formula	symmetry	method	shear modulus [GPa]	tensile modulus [GPa]
tetragonal Ag3Br3IOY	P4/nmm	r²SCAN	10	27
tetragonal NNa3Pr	P4/nmm	r²SCAN	14	34
trigonal As2Na2Th	P-3m1	r²SCAN+rVV10	30	75
cubic CoNb	Pm-3m	r²SCAN	82	216
monoclinic Fe3Mn5Si16	Cm	r²SCAN	127	305
trigonal Te4Tl2Zn3	P-3m1	r²SCAN	15	39
monoclinic AlF5Sn	P2/c	r²SCAN	17	40
CsSrLaNi6P6	P4/nmm	r²SCAN	38	98
CsKMgBr2Cl2	Pmc21	r²SCAN	9	24
hexagonal MoNaO2	P6_3/mmc	r²SCAN+U	56	143
rhombohedral N7Ti6Zr	R-3	r²SCAN	185	456
tetragonal Ga2GeSe	I-42d	r²SCAN+rVV10	36	90